Computed values

Crystal & Case & Method & Remark & log10 of the first-order rate constant for reaction of the adsorbed species, in s⁻¹, at 250 °C \\
\hline
amorphous SiO2 with 4.1 OH per nm² & reaction O-[C3H9Si]* + RuCp2 → O-Ru(C5H5)* + [C3H9Si]C5H5 (RuCp2 = bis(cyclopentadienyl)ruthenium) at a full inhibitor layer of (dimethylamino)trimethylsilane (bound by SiMe3(NMe2) + H* → SiC3H9* + C2H7N; 2.8 per nm²), 1.45 nm² cell, gas at 10 Pa & transition-state theory on ωB97M-V//r²SCAN+rVV10 & not checked against measurements; a higher saddle may lie on the way; one patch of a glass that a learned potential made; the slab has a lower form; with estimated vibrations & -28.8 \\
amorphous HfO2 with 6.7 OH per nm² & reaction O-H* + HfI4 → O-HfI3* + HI at a full inhibitor layer of (dimethylamino)trimethylsilane (bound by SiMe3(NMe2) + H* → SiC3H9* + C2H7N; 2.5 per nm²), 1.19 nm² cell, gas at 10 Pa & transition-state theory on rev-vdW-DF2//r²SCAN+rVV10 & not checked against measurements; one patch of a glass that a learned potential made; with estimated vibrations & -0.2 \\
amorphous Si$_3$N$_4$ with surface densities of 4.3 NH$_2$ and 4.3 NH per nm² & reaction RuO4 → RuO4* (in which the surface's Si-N bond parts) at a full inhibitor layer of methanesulfonic acid (bound by MeSO3H + NH2* → CH3SO3* + NH3; 3.4 per nm²), less one molecule per cell,, 1.16 nm² slab cell, gas phase at 10 Pa & transition-state theory on optB88-vdW//r²SCAN+rVV10 & not checked against measurements; a structure isn't fully relaxed; from a constrained structure, not a true saddle; its edge-sharing tetrahedra may be unusually reactive; one patch of a glass that a learned potential made; the slab has a lower form; with estimated vibrations & -22.9 \\